{"formula": "F at the Rh(111)/N-terminated wurtzite AlN(000-1) coincidence interface", "case": "one solute atom per 0.75 nm², matched at 4:3 surface cells, rotated by 30°, AlN strained by -0.1% and -0.1%", "xc": "DFT (r2SCAN)", "remark": "this method missed its lab check; an idealized interface, with no sites tried inside the AlN; a lower, rearranged form isn't counted; a lower, rearranged form on a fracture surface isn't counted; includes a transfer of charge that parted faces wouldn't have", "Rice-Wang change in the work of separation per solute atom (negative if embrittling) (solute on the AlN fracture surface) [eV]": -1.65, "change in the work of separation per area (solute on the AlN fracture surface) [J/m²]": -0.35}
{"formula": "Mg at the (11-21)[1-100] symmetric tilt grain boundary of hcp Ru", "case": "one solute atom per 0.84 nm²", "xc": "DFT (r2SCAN)", "remark": "only its sign was checked against measurements; the host has moments that may be an artifact", "Rice-Wang change in the work of separation per solute atom (negative if embrittling) (solute at its most stable site on either fracture surface) [eV]": -1.70, "change in the work of separation per area (solute at its most stable site on either fracture surface) [J/m²]": -0.33}
{"formula": "Cl substituting for Al at the metastable form of the coincidence interface of IrAl(110) with O-terminated α-quartz SiO2(0001)", "case": "one solute atom per 1.27 nm², matched at 10:6 surface cells, rotated by 0°, SiO2 strained by 1.4% and -0.6%", "xc": "RPBE", "remark": "the same calculation in r2SCAN missed its lab check; an idealized interface, with no sites tried inside the SiO2; the partner has distorted; the clean interface may be only metastable; a lower, rearranged form isn't counted; the conductor would break within itself first; the fracture surfaces are metastable; the bare oxygen-rich face may have a lower form", "Rice-Wang change in the work of separation per solute atom (negative if embrittling) (solute on the IrAl fracture surface) [eV]": -4.64}
{"formula": "W on the Si site at the Σ11 (113)[1-10] symmetric tilt grain boundary in fluorite CoSi2", "case": "one solute atom per 0.94 nm²", "xc": "RPBE", "remark": "not checked against measurements; the fracture surfaces are metastable", "Rice-Wang change in the work of separation per solute atom (negative if embrittling) (solute at its most stable site on either fracture surface) [eV]": -0.32}